DFT results

r2SCAN predicts that a Zn atom (bonded to 5 O; to 4 O without the defect; 2.52 Å from the defect) at interstitial H (charge +1; as a hydroxyl; nearest metals Zn at 2.4 Å, Zn at 2.5 Å, Zn at 2.5 Å, In at 2.6 Å and In at 3.0 Å) in a-In–Ga–Zn–O with cation ratio In:Ga:Zn = 2:1:2 (remark: such values missed their lab check; a learned potential made the glass; includes a lasting rearrangement of the glass) has a nuclear quadrupole coupling constant C_Q of ⁶⁷Zn of -12.5 MHz and an electric-field-gradient (EFG) asymmetry η of 0.30.

RPBE gives Be diffusion along the Σ5 (310)[001] symmetric tilt grain boundary in fcc Rh (remark: the same calculation in r2SCAN missed its lab check) a Be–V pair migration energy along [001] (Rh sites) of 0.73 eV, a Be–V pair migration energy along [1$\bar{3}$0] (Rh sites) of 0.91 eV, a barrier to beryllium migration by an interstitial or interstitialcy mechanism along [001] of 1.41 eV and a barrier to beryllium migration by an interstitial or interstitialcy mechanism along [1$\bar{3}$0] of 1.49 eV.

r2SCAN predicts that an additional F atom in a-W$_4$N (one cell, maximum saddle on the easiest long-range path, surrounding W at 2.03, 2.11, 2.12, 2.58 Å, zero-point energy excluded) (remark: not checked against measurements; a cell of the glass isn't fully settled; the settled glass's own saddles weren't calculated, which makes the barrier unsure; for H in metallic glasses such barriers are mostly above the measured ones; a learned potential made the glass) has a per-atom activation energy of the permeation coefficient with F$_2$ gas as the reference state of -0.10 eV and an activation energy for diffusion of 2.61 eV.

r2SCAN gives F diffusing interstitially in TiTaN$_2$ (I4$_1$/amd) (at the highest saddle for diffusion in three dimensions, F next to 1 Ti and 1 Ta and 2 N, host N displaced off the lattice sites) (remark: the real crystal is probably full of vacancies, unlike this ideal one) an energy ħω of the lower of the two F modes transverse to the diffusion path (frozen lattice) of 68 meV and a vibrational quantum of F for the higher of two modes orthogonal to the reaction coordinate (rigid host) of 81 meV.

r2SCAN on r2SCAN+rVV10 geometries predicts that the adsorbed product of the step H2 → H* + H* (H2 dissociates at a bond to H) on bare (10$\bar{1}$0) face of GaN (adsorbate coverage of 1.01 per nm²) (remark: the product may have lower forms) has an adsorption-induced vacuum level shift ΔE$_{vac}$ (relative to the surface without adsorbate) of -0.05 eV.

HSE06 predicts that the F interstitial neighboring substitutional Cl on the O site in monoclinic ZrO$_2$ (P2$_1$/c) (charge -1, spin 1/2, on the O site with 3 Zr at a mean 2.09 Å, about C1 symmetry, nucleus: Zr with 7 O at 2.06 to 2.28 Å, 3.16 Å from the atom with the most spin) has a Voronoi spin population of the atom of 0.134 electrons, a N$_s$↑ − N$_s$↓ in the atom's PAW sphere of 0.009 electrons, an integrated p spin density inside the atomic PAW sphere of 0.001 electrons, a d contribution to the site's PAW-sphere spin magnetisation of 0.094 electrons and a f-projected spin magnetization within the atom's PAW sphere of 0.001 electrons.

r2SCAN ΔSCF on r2SCAN+rVV10 geometries gives a C atom (in C7H9Mn; bonded to 2 H and 2 C) of the adsorbed product of the step O-H* + Mn(EtCp)2 → O-Mn(EtCp)* + EtCpH on α-cristobalite SiO2(101) with 4.9 single silanols per nm² (coverage 0.61 per nm²) (remark: its lab check passed, but had no case like this; the product may have lower forms) a C 1s BE (vs. E$_{vac}$ of the adsorbate-free surface, one-point calibration to experiment) of 290.07 eV.

r2SCAN gives Ti-for-Si substitution at the Σ5 (310)[001] STGB of fluorite-structured CoSi$_2$ (GB solute coverage = 1.12 atoms nm⁻²) (remark: not checked against measurements; a lower structure may exist) a most-stable-site segregation energy, bulk CoSi$_2$ same-site reference, negative when bound of -1.39 eV.

r2SCAN with semicore states gives the 96 O atoms in amorphous indium zinc oxide with an atomic In:Zn ratio of 2:1 (defect-free, melt-quenched sample 7) (remark: such values missed their lab check; a learned potential made the glass) an average magnitude of the ¹⁷O quadrupole coupling constant C_Q over all O atoms of 2.74 MHz, a mean absolute ¹⁷O C_Q of the 20 OM3 sites (M = metal) of 4.07 MHz and a mean absolute ¹⁷O C_Q of the 76 OM4 sites (M = metal) of 2.39 MHz.

PBEsol on r2SCAN geometries predicts that the recoil ejection of Cl from the surface of initially clean Al(111) surface with Cl at a coverage of 10.9 × 10¹⁴ cm⁻² (PKA: outermost Cl with 1 Cl–Al bond to the surface, direction: outward normal, cell: 0.83 nm², temperature: 0 K) (remark: the same calculation in r2SCAN missed its lab check on differences between elements' cohesive energies) has an E$_{removal}$ (neutral Cl to infinite separation, unrelaxed) of 5.09 eV.

r2SCAN gives the H interstitial neighboring substitutional Ba on the Hf site in monoclinic HfO$_2$ (P2$_1$/c) (overall spin moment 1 μB when the defect charge is 0, 0 μB when it is -1, metastable arrangement when it is -1) (remark: one charge is never the lowest (negative U); the host also self-traps holes; such energies were too low in their lab check) a vertical absorption energy for exciting a valence band electron to the defect at charge 0 of 2.17 eV.

rev-vdW-DF2 predicts that F at the coincidence interface between Cu(111) and bilayer graphene (interfacial area of 0.66 nm² per solute, 12:13 surface-cell matching, rotated 16.1°, strains of -1.5% and -1.5% applied to the graphene) (remark: the same calculation in r2SCAN missed its lab check; an idealized interface, with no sites tried inside the graphene) has a Rice-Wang change in work of separation per solute atom, solute on the Cu fracture surface (negative if embrittling) of -0.36 eV.

r2SCAN predicts that an In atom (bonded to 6 O; 2.95 Å from the defect) at interstitial H (charge -1; as H on metal; nearest metals Ga at 1.6 Å, In at 2.1 Å, Ga at 2.8 Å, Ga at 2.8 Å and Ga at 2.8 Å) in amorphous indium gallium oxide with an atomic In:Ga ratio of 1:2 (remark: such values missed their lab check, which had only other elements; a learned potential made the glass; usually not the lowest form at this charge) has a quadrupole coupling constant C_Q of ¹¹⁵In of -285 MHz and an electric-field-gradient (EFG) asymmetry η of 0.83.

ωB97M-V/SMD//B3LYP-D4 gives the aqueous cleavage of the Si-Si bond of Si(OH)3-SiH2CH3 (a cluster model of carbon-doped silicon) by water (associative pathway in pure water, 3 extra explicit H2O) (remark: this method missed its lab check) a gas-phase electronic energy term in the Gibbs free energy barrier ΔG‡ at 25 °C of 83.1 kJ mol⁻¹, an implicit-solvent correction to the activation free energy at 25 °C of -14.7 kJ mol⁻¹, a ΔZPE‡ at 25 °C of 7.8 kJ mol⁻¹, a thermal enthalpy contribution to the Gibbs free energy of activation at 25 °C of -3.9 kJ mol⁻¹ and a −TΔ‡S (25 °C) of 50.2 kJ mol⁻¹.

optB88-vdW//rev-vdW-DF2 predicts that the reaction Zr(CH3O)(MeCp)(CH3)* → Zr(CH3O)(CH3)* + (MeCp)* on Si-terminated ZrSi2(021) (axes c < a < b) (remark: this method puts whole depositions too far uphill) has a ΔE$_{rxn}$ (species adsorbed separately) of 0.87 eV.

HSE06 on r2SCAN geometries gives an O atom (neighbours Zn at 1.91 Å (which has 3 O), Zn at 1.94 Å (4 O), Zn at 2.01 Å (4 O), Zn at 2.14 Å (4 O); 3.49 Å from the defect) at an O vacancy holding one H (charge 0; as H on metal; the missing O was bonded to 2 In and 2 Zn; nearest metals In at 2.0 Å, Zn at 2.1 Å, In at 2.2 Å, Zn at 2.2 Å and Zn at 3.5 Å) in a-In–Ga–Zn–O with cation ratio In:Ga:Zn = 1:1:2 (remark: not checked against measurements; a learned potential made the glass; this form is never the stable one in HSE06) a Fermi contact coupling A$_{iso}$ of ¹⁷O of -23.3 MHz, a ¹⁷O HFC tensor principal value of least magnitude of -16.6 MHz, a ¹⁷O HFC tensor principal value of intermediate magnitude of -16.7 MHz and a ¹⁷O hyperfine principal value (largest in magnitude) of -36.6 MHz.

HSE06 gives substitutional Hf on the Al site neighboring substitutional C on the Al site in α-Al$_2$O$_3$ (charge +1, spin 1/2, about C3 symmetry, nucleus: O with 1 C at 1.39 Å and 3 Al at 1.96 to 2.21 Å, 1.39 Å from the atom with the most spin, mean of 3 alike) (remark: this charge is never the stable one) an isotropic ¹⁷O HFCC of -36.0 MHz, an axial component of the ¹⁷O hyperfine tensor, (A∥ − A$_{iso}$)/2 of -12.7 MHz, a quadrupolar coupling constant χ of oxygen-17 of -9.25 MHz, an EFG asymmetry (V$_{xx}$ − V$_{yy}$)/V$_{zz}$ of 0.23, a Voronoi spin population of the atom of 0.065 electrons and a N$_s$↑ − N$_s$↓ in the atom's PAW sphere of 0.004 electrons.

LDA on r2SCAN+rVV10 geometries predicts that a freestanding (001)-oriented ZrO$_2$ thin film 6 cation layers thick, cut from the ferroelectric orthorhombic Pca2_1 phase (P ∥ c, 1×2 lateral cell, 2 OH⁻ on the positive end and 2 H⁺ on the negative end, 1 Zr replaced by Hf per 53 Å² cell, dopants in the central layers) (remark: not checked against measurements; sensitive to the arrangement of H; its sign can depend on which middle layer the dopants took) has a ΔE$_{vac}$(doped) − ΔE$_{vac}$(undoped) with ΔE$_{vac}$ taken as positive minus negative polar face of 0.01 eV.

TASK predicts that an H interstitial near the interface of fully strained Al$_{0.5}$Ga$_{0.5}$N on GaN(0001) (distance 6.3 Å into the Al$_{0.5}$Ga$_{0.5}$N from interface 1, Ga-face GaN(0001) against Al$_{0.5}$Ga$_{0.5}$N, bonding: 1 Ga + 1 N at q = +1, 2 Al + 1 Ga at q = -1) (remark: one site in one model; shallow levels aren't counted; its depth differs with its charge) has an equilibrium trap charge state with the Fermi level at E$_v$ of GaN of 1 e and a charge state with the lowest formation energy for E$_F$ at the CBM of GaN of -1 e.

HISS predicts that interstitial F near the interface of amorphous Al2O3 on amorphous InGaZn4O7 (7.0 Å into the amorphous InGaZn4O7 from interface 1, bonded to 1 In + 1 Zn at charge +1, bonded to 1 In + 1 Zn at charge -1) (remark: one site in one model; shallow levels aren't counted; a charge that is stable in HSE06 wasn't tried in r2SCAN) has a stable charge state at the a-InGaZn$_4$O$_7$ VBM of 1 e and a charge state of lowest formation energy at the conduction band minimum of amorphous InGaZn$_4$O$_7$ of -1 e.

harmonic transition-state theory on r2SCAN+rVV10//rev-vdW-DF2 gives CH$_3$C(CH$_2$)NCHCHNC(CH$_3$)CH$_3$(a) → CH$_3$C(CH$_3$)NCHCHN(a) + CH$_3$CCH$_2$(a) at the Al-terminated NiAl(100) surface (remark: the same calculation in rev-vdW-DF2 missed its lab check on barriers; the barrier may be too low, as DFT didn't follow the whole path) a log10 of the forward rate coefficient in s⁻¹ at 200 °C of 5.8, a log10 of the forward rate coefficient in s⁻¹ at 300 °C of 7.2, a log10 of the forward rate coefficient in s⁻¹ at 400 °C of 8.2 and a log10 of the reverse rate constant in s⁻¹ at 300 °C, per site at unit coverages of 5.4.

r2SCAN ΔSCF on HSE06 geometries predicts that a Si atom (bonded to 3 N at 1.75 to 1.79 Å and 1 Si at 2.43 Å; 1.5 Å from the defect's centre; 0.5 Å into the amorphous Si3N4 from the interface) at an O vacancy (charge 0; 0.3 Å into the amorphous Si3N4 from the interface) in a stack of Si$_3$N$_4$ with an overlayer of SiO$_2$ (remark: atoms' shifts narrowly missed their lab check; one small model of the interface; the frozen core made Si's shifts 12% too large in test molecules) has an E$_B$ − ⟨E$_B$⟩ for Si 2p (average taken inside the amorphous Si$_3$N$_4$ without the defect) of -0.01 eV.

r2SCAN on r2SCAN+rVV10 geometries gives a surface Pt atom (bonded to 9 Pt, and to C of the adsorbate; 0.2 Å above the adsorbate-free surface's top heavy atom) beside the adsorbed product of the step ZnEt2 → ZnEt* + Et* on adsorbate-free Pt(111) (adsorbate coverage of 0.94 per nm²) (remark: the program warned about the relaxation's electronic state; the product may have lower forms) a Bader charge on Pt in the ground state of 0.06 e and a Bader charge on core-ionised Pt, counting the hole's positive charge of 0.08 e.

ωB97M-V/C-PCM//B3LYP-D4 predicts that the aqueous cleavage of the Ta-O bond of TaO(OH)2-OTaO(OH)2 (a cluster model of Ta2O5) by water (helped by NH3) (3 further explicit waters, etchant at 1 mol/L, hydrolysis) (remark: this method missed its lab check; the change with temperature is unreliable; rough, as its top isn't a saddle; the metal has fewer neighbors than in many solids, so may react far more easily than its film; the metal may hold too few waters; ωB97M-V's barriers on metals are below measured ones; forms with a further bridge, which can be much lower, were left out) has a per-bond log10 TST rate (rate in s⁻¹) for 1 M etchant at T = 80 °C of 0.2.

LAK ΔSCF on r2SCAN geometries gives an O atom (neighbours In at 2.09 Å (which has 6 O), In at 2.12 Å (6 O), In at 2.16 Å (6 O), In at 2.26 Å (6 O)) in amorphous In2O3 (defect-free, quenched sample 6) (remark: not checked against measurements; a learned potential made the glass) an O 1s chemical shift in binding energy, referenced to the average of all O sites in the defect-free film of -0.10 eV.

r2SCAN predicts that an O atom (bonded to 4 In; 2.85 Å from the defect) at an O vacancy holding one H (charge -1; as H on metal; the missing O was bonded to 4 In; nearest metals In at 1.9 Å, In at 1.9 Å, In at 2.2 Å, In at 2.7 Å and In at 3.9 Å) in a-In–Ga–Zn–O with cation ratio In:Ga:Zn = 4:1:1 (remark: such values missed their lab check; a learned potential made the glass; it may ionize in a larger cell; metals trap two of the electrons, and in HSE06 such forms are almost never as stable as charge +1) has a ¹⁷O quadrupolar coupling constant C_Q of 3.56 MHz and an electric-field-gradient (EFG) asymmetry η of 0.44.

PBEsol on r2SCAN geometries gives a recoiling N atom in BN (hexagonal BN structure, atom with 3 B neighbours, 192 atoms at 0 K, lattice from r2SCAN+rVV10, recoil direction [1 -0.27 -0.73 -0.74] (64° from a bond), passing 0.7 Å from the B atom 4.0 Å along the path, one run with a 29.7 eV recoil) (remark: not checked against measurements) a stored energy of the relaxed damage of 8.77 eV.

HSE06 on r2SCAN geometries gives an H atom (of a hydroxyl; nearest O at 0.982 and 1.80 Å; its O has Ga at 1.91 Å (which has 4 O), In at 2.25 Å (5 O), Zn at 2.45 Å (5 O)) at interstitial H (charge +1; as a hydroxyl; nearest metals Ga at 2.5 Å, In at 2.7 Å, In at 2.9 Å, Zn at 3.1 Å and Ga at 3.1 Å) in a-In–Ga–Zn–O with cation ratio In:Ga:Zn = 2:3:1 (remark: such values missed their lab check, which had only other elements; a learned potential made the glass) a ²H quadrupole coupling C_Q (eQV_zz/h) of 0.238 MHz and an electric-field-gradient (EFG) asymmetry η of 0.07.

LAK on r2SCAN+rVV10 geometries gives Mo-site-doped 2H-MoTe$_2$ (P63/mmc) with an atomic ratio Re/(Mo + Re) of 3.12% (4.1×10²⁰ cm⁻³) (bulk layered crystal, periodic neutral dopants, undoped r2SCAN+rVV10 lattice, site symmetry mm2, no SOC) (remark: not checked against measurements; another form is close in energy, and other methods may prefer it) a calculated mean height above the valence band edge of the majority-spin impurity band in the forbidden gap of 0.41 eV, a calculated onset of the in-gap majority-spin impurity band (VBM set to zero) of 0.37 eV, a calculated upper edge of the majority-spin impurity band in the gap, measured from the valence band maximum of 0.47 eV, a filling fraction of the dopant-induced majority-spin band in the gap of 100 %, a Re character of the majority-spin in-gap impurity band of 21 % and a contribution of the atoms neighboring Re to the majority-spin in-gap impurity band of 10 %.

r2SCAN-D4/SMD//B3LYP-D4 with 12 explicit outer waters predicts that the aqueous-phase ligand exchange between [Ru(OH)$_4$(H$_2$O)$_2$] and C$_2$H$_4$O$_2$ yielding [Ru(C$_2$H$_3$O$_2$)(OH)$_3$(H$_2$O)$_2$] + H$_2$O (ligand, in any protonation state: acetate) (remark: not checked against measurements, and ωB97M-V/SMD's mean absolute error on binding constants is 2.5 log units) has a log_10 K (25 °C) of 2.3.

r2SCAN predicts that anatase-phase TiO$_2$ (space group I41/amd) with 6.25% of the Ti atoms replaced by W (1.8×10²¹ cm⁻³) (regularly spaced neutral dopants, constrained to the pristine r2SCAN cell, no SO coupling) (remark: the same calculation in HSE06 missed its lab check; the band is ill-defined at some k-points) has an optical m* for n-type carriers of 1.49 m_0 and a bare plasma frequency ω$_p$ of 1.84 eV.

rev-vdW-DF2 with HSE06 band edges gives substitutional Co on the Ga site in Ga$_7$AlAs$_8$ (F$\bar{4}$3m) (alloy with ordered site occupancy, 4a crystallographic site with 4 adjacent arsenic atoms, 2.46 Å away on average, μ$_i$ set to the energy per atom of each pure element) (remark: not checked against measurements) a formation energy (E$_F$ = E$_g$/2) of 1.53 eV and a q minimizing the formation energy E$_f$(q) at E$_F$ = E$_g$/2 above the VBM of -1 e.